{"compound": "strontium zinc cadmium fluoride (SrZnCdF6)", "space_group": "No. 149", "system": "+2% (0001) biaxial strain", "method": "mBEEF", "energy relative to the unstrained cell [meV/atom]": 2.650, "mean in-plane stress, positive in tension [GPa]": 1.255}
{"compound": "yttrium dicarbide (YC2)", "space_group": "No. 65", "method": "DFT (PBEsol)", "theoretical band gap [eV]": 0.00, "lab value": "YC2 (CaC2 type (C11a), body-centred tetragonal, I4/mmm): band gap = 0 eV (a metal, no gap)"}
{"compound": "intermetallic CoCu7", "space_group": "No. 225", "method": "HSE12", "remark": "not the ground state; doubtful", "lowest optical phonon at the zone centre (negative if imaginary) [cm⁻¹]": 105.9}
{"compound": "Mg9InSn2", "space_group": "P4/mmm", "method": "r2SCAN meta-GGA", "volume [Å³ per atom]": 22.0}
{"compound": "GeSi7", "space_group": "Pmm2", "system": "+3% uniaxial strain along [001]", "method": "Tersoff (force field)", "energy relative to the unstrained cell [meV/atom]": 5.389, "uniaxial stress, positive in tension [GPa]": 2.879}
{"compound": "HfNbVN3", "space_group": "P312", "method": "DFT-LDA", "remark": "doubtful: it includes the strain energy of another functional's geometry", "formation energy [eV per atom]": -1.69}
{"compound": "molybdenum vanadium telluride (MoVTe4)", "space_group": "No. 187", "method": "r2SCAN+rVV10", "remark": "without LO-TO splitting", "highest zone-center phonon frequency [cm⁻¹]": 306}
{"compound": "yttrium titanium nitride (YTi2N3)", "space_group": "No. 139", "method": "RPA@r2SCAN", "formation energy [eV per atom]": -1.61}
{"compound": "intermetallic MgPt5", "space_group": "No. 65", "system": "+1.5% axial strain in the [100] direction", "method": "DFT (PBEsol)", "lowest optical phonon at the zone centre (negative if imaginary) [cm⁻¹]": 91.64}
{"compound": "RbSrBiBr6", "space_group": "P312", "method": "optPBE-vdW", "elastic constant C33 [GPa]": 13.49, "elastic constant C44 [GPa]": 5.36, "Poisson's ratio (Hill average)": 0.358, "longitudinal speed of sound in a polycrystal [km/s]": 2.227, "transverse speed of sound in a polycrystal [km/s]": 1.048, "elastic Debye temperature [K]": 101.5}
{"compound": "intermetallic CrPt3", "space_group": "No. 221", "system": "constrained to the CrAu3 lattice", "method": "r2SCAN meta-GGA", "net magnetic moment [μB per atom]": 0.80, "lab value": "unstrained CrPt3 (Cu3Au type, Pm-3m): saturation moment per atom = 0.545 μB (0 K, ordered state)"}
{"compound": "Cd2Sn2AsP2Sb", "space_group": "C2", "method": "DFT (PBEsol)", "transverse speed of sound in a polycrystal [km/s]": 2.116, "elastic Debye temperature [K]": 232.5}
{"compound": "RuO4", "space_group": "I-42m", "system": "at 1.5 GPa", "method": "DFT-LDA", "volume [Å³ per atom]": 12.7}
{"compound": "intermetallic V4CoAg", "space_group": "No. 123", "system": "constrained to the Ti4CoAg lattice", "method": "r2SCAN meta-GGA", "remark": "without LO-TO splitting", "highest zone-center phonon frequency [cm⁻¹]": 259}
{"compound": "gadolinium silver telluride (GdAgTe2)", "space_group": "No. 113", "method": "MACE-MPA-0+D3(BJ) (machine-learned potential)", "elastic constant C44 [GPa]": 26.74, "highest zone-centre vibration of the computed cell [cm⁻¹]": 156.2, "Poisson's ratio (Hill average)": 0.266, "longitudinal speed of sound in a polycrystal [km/s]": 3.135, "transverse speed of sound in a polycrystal [km/s]": 1.771, "elastic Debye temperature [K]": 191.8}
{"compound": "Ba1 O8 Sb2 Sn1", "space_group": "No. 164", "method": "PBEsol+D3(BJ)", "formation energy [eV per atom]": -1.58}